Ni(CO) on Al/Ni-terminated NiAl(110) with 4.3 preadsorbed Al(CH3) per nm² (cell cross-section 0.94 nm^2) was studied in rev-vdW-DF2 (remark: this method missed its lab check on clean surfaces), where its formation energy (reference phases: Ni(s), CH4(g), H2O(g), H2(g)) equals 0.27 eV and its change in adsorption energy relative to the clean surface (positive = weaker binding) equals -1.71 eV. Within hybrid DFT (HSE06), interstitial H near the interface of HfO2/SiO2 on Si0.75Ge0.25(001) strained to Si (1.3 Å into the amorphous SiO2 from interface 1, the upper (001) face of Si0.75Ge0.25 against SiO2, bonded to 1 Si at charge +1, bonded to 1 Si at charge -1, Fermi level at the VBM of Si0.75Ge0.25, against H2 molecules) (remark: one site in one model; its rebonding leaves an atom further out short of a bond; not converged with the cell's size; not checked against measurements) is found to have a ΔHf (q = +1) of 1.07 eV. Within hybrid DFT (HSE06), interstitial H near the interface of orthorhombic Hf0.5Zr0.5O2(100) on amorphous SiO2 (6.4 Å into the amorphous SiO2 from interface 1, bonded to 1 O at charge +1, bonded to 1 Si at charge -1, Fermi level at the VBM of orthorhombic Hf0.5Zr0.5O2, against H2 molecules) (remark: one site in one model; not checked against measurements) is found to have a ΔHf (q = +1) of -2.47 eV. AlH(N(CH3)2) adsorbed on Al-terminated Ni2Al3(10-11) was studied in RPBE//rev-vdW-DF2 (remark: the same calculation in rev-vdW-DF2 missed its lab check), where its formation energy (reference phases: Al(s), CH4(g), NH3(g), H2(g)) equals 1.39 eV. Within rev-vdW-DF2, CHOH(ads) on PhEt/Mo(321) (PhEt coverage 1.2 nm⁻²) (1.67 nm² cell, PhEt: ethylbenzene) (remark: this method missed its lab check on clean surfaces) is found to have a formation energy relative to CH4(g), H2O(g) and H2(g) of 0.88 eV. Within HISS, interstitial oxygen close to the interface of o-Hf0.5Zr0.5O2(100) with amorphous Al2O3 (0.6 Å into the orthorhombic Hf0.5Zr0.5O2 from interface 1, bonded to 1 Hf + 1 O + 1 Zr at charge 0, bonded to 2 Al + 1 Hf + 1 Zr at charge -2, Fermi level at the VBM of orthorhombic Hf0.5Zr0.5O2, against O2 molecules) (remark: one site in one model; the defect moves or rebonds away from this site; not checked against measurements) is found to have a ΔHf (q = -1) of 4.65 eV. Within DFT (r2SCAN), the C_Si defect near the SiO2/4H-SiC interface, polar-face model 3 (4.1 Å into the amorphous SiO2 from interface 1, the Si face, (0001), of 4H-SiC against SiO2, at a site bonded to 4 O, Fermi level at the VBM of 4H-SiC, against graphite and Si) (remark: one site in one model; includes a wider rearrangement of the stack; not checked against measurements) is found to have a ΔHf (q = 0) of 5.78 eV. Al(N(CH3)2)(hfac) adsorbed on Al/Cu-terminated η2-CuAl(001) (axes b < c < a) (hfac: hexafluoroacetylacetonate) was studied in rev-vdW-DF2 (remark: this method missed its lab check), where its formation energy relative to Al(s), CH4(g), NH3(g), H2O(g), HF(g) and H2(g) equals 6.51 eV. CH3CH(CH3)NC(CH)NCH(CH3)CH3 adsorbed on Co/Si-terminated CoSi2(110) was studied in rev-vdW-DF2 (remark: this method missed its lab check), where its formation energy relative to CH4(g), NH3(g) and H2(g) equals 5.84 eV. Within rev-vdW-DF2, CH2OH adsorbate on Ir(111) with a preadsorbed Me-amd density of 2.5 nm⁻² (1.61 nm² cell, Me-amd: N,N'-dimethylacetamidinate) (remark: this method missed its lab check on clean surfaces) is found to have a formation energy relative to CH4(g), H2O(g) and H2(g) of 0.91 eV. Within HISS, the arsenic vacancy (V_As) close to the interface of indium-terminated InAs(001) with HfO2 (1.9 Å into the InAs from interface 1, the upper cation-terminated (001) face of InAs against HfO2, at a site bonded to 4 In, Fermi level at the VBM of InAs, against grey As) (remark: one site in one model; includes a wider rearrangement of the stack; not converged with the cell's size; not checked against measurements) is found to have a ΔHf (q = -1) of 3.91 eV and a ΔHf (q = -3) of 6.43 eV. H interstitial in amorphous In-W-Zn-O (In:W:Zn = 3:1:2) (site-averaged, Fermi level at the conduction band minimum (n-type limit), ½H2 reference) was studied in hybrid DFT (HSE06) (remark: a learned potential made the glass; not checked against measurements; single trapped electrons weren't searched, and may be lower in hybrids), where its charged-state formation energy (q = +1) equals -0.37 eV, its charged-state formation energy (q = -1) equals -0.32 eV and its defect formation energy for q = -1, with only the hydride counted at q = -1 equals 0.31 eV. Within optB88-vdW//rev-vdW-DF2, SiHI2 on Si-terminated IrSi(011) (cell axes b < a < c) pre-covered with 19.1 Ir/nm² (cell cross-section 1.57 nm^2) (remark: the same calculation in rev-vdW-DF2 missed its lab check on clean surfaces; the surface itself rearranges; an adsorbed state may be short-lived) is found to have a formation energy relative to HI(g), SiH4(g) and H2(g) of -4.12 eV. Within HSE06 (relaxed in HSE06), F interstitial in amorphous In-Ga-Zn-O (In:Ga:Zn = 1:3:2) (site where it relaxes to a fluoride ion in charge state -1, F coordinated to two Ga atoms at 1.97 and 2.20 Å, EF at the CBM, relative to ½F2) (remark: a learned potential made the glass; not checked against measurements; one site in one model) is found to have a charged-state formation energy (q = -1) of -3.19 eV. Within optB88-vdW//rev-vdW-DF2, CH3CHI adsorbed on Rh(111) precovered with 5.0 I per nm² (1.01 nm² cell) (remark: the same calculation in rev-vdW-DF2 missed its lab check on clean surfaces) is found to have a formation energy relative to CH4(g), HI(g) and H2(g) of 1.22 eV. V_Si near the interface of Si0.5Ge0.5 grown pseudomorphically on Si(001) (7.5 Å into the Si from interface 1, at a site bonded to 4 Si, Fermi level at the VBM of Si0.5Ge0.5, against Si) was studied in HISS (remark: one site in one model; not checked against measurements), where its ΔHf (q = +2) equals 5.25 eV, its ΔHf (q = +1) equals 4.91 eV, its ΔHf (q = 0) equals 4.83 eV, its ΔHf (q = -1) equals 5.18 eV and its ΔHf (q = -2) equals 5.85 eV. AlH(CH3)2I adsorbed on Al/Cu-terminated θ-CuAl2(101) was studied in optB88-vdW//rev-vdW-DF2 (remark: the same calculation in rev-vdW-DF2 missed its lab check; a bond is so stretched that an adsorbate may be little more than its pieces; some starts fell apart, so it may be short-lived), where its formation energy (reference phases: Al(s), CH4(g), HI(g), H2(g)) equals -1.50 eV. self-trapped holes (a peroxide at charge +2) in amorphous In-Ga-Zn oxide (In:Ga:Zn = 1:1:2) (on atoms within a few Å of an O site at the top of the valence band, originally bonded to Zn at 1.95 Å, Zn at 2.02 Å, In at 2.12 Å, In at 2.35 Å, Fermi level at the conduction band minimum, against the perfect film) was studied in DFT (r2SCAN) (remark: a learned potential made the glass; not checked against measurements, and a related check on crystals missed; one site in one model), where its charged-state formation energy (q = +2) equals 2.86 eV. SiH2Cl on the Si-terminated (110) surface of Mo3Si precovered with 17.7 F/nm² (cell cross-section 1.35 nm^2) was studied in rev-vdW-DF2 (remark: this method missed its lab check on clean surfaces; the surface itself rearranges), where its formation energy relative to SiH4(g), HCl(g) and H2(g) equals 0.63 eV and its change in adsorption energy relative to the clean surface (positive = weaker binding) equals 2.61 eV. Ti(C6H6) on the Si/Ti-terminated C54 TiSi2(131) surface (a < b < c setting) was studied in r2SCAN+rVV10//rev-vdW-DF2 (remark: the same calculation in rev-vdW-DF2 missed its lab check), where its formation energy w.r.t. Ti(s) + CH4(g) + H2(g) equals 4.97 eV. In on the Si site near the a-SiO2/a-InGaZnO4 heterointerface (interface model 2) (5.7 Å into the amorphous SiO2 from interface 1, at a site bonded to 4 O, Fermi level at the VBM of amorphous InGaZnO4, against tetragonal In and Si) was studied in DFT (r2SCAN) (remark: one site in one model; not checked against measurements), where its ΔHf (q = +1) equals 7.87 eV and its ΔHf (q = -1) equals 6.68 eV. Within RPBE//rev-vdW-DF2, CH2CN* on Hf/N-terminated HfN(100) (remark: the same calculation in rev-vdW-DF2 missed its lab check) is found to have a formation energy relative to CH4(g), NH3(g) and H2(g) of 2.39 eV. Within DFT (r2SCAN), interstitial H near the interface of amorphous Al2O3 on ZnO(11-20) (1.8 Å into the amorphous Al2O3 from interface 1, bonded to 1 O at charge +1, bonded to 1 Al at charge -1, Fermi level at the VBM of ZnO, against H2 molecules) (remark: one site in one model; not checked against measurements) is found to have a ΔHf (q = 0) of 2.27 eV and a ΔHf (q = -1) of 3.10 eV. Within DFT (r2SCAN), V_Al near the SiO2/Al0.25Ga0.75N interface on the polar faces of Al0.25Ga0.75N (5.9 Å into the Al0.25Ga0.75N from interface 1, the metal face, (0001), of Al0.25Ga0.75N against SiO2, at a site bonded to 4 N, Fermi level at the VBM of Al0.25Ga0.75N, against fcc Al) (remark: one site in one model; the defect moves or rebonds away from this site; not converged with the cell's size; not checked against measurements) is found to have a ΔHf (q = +2) of 8.85 eV.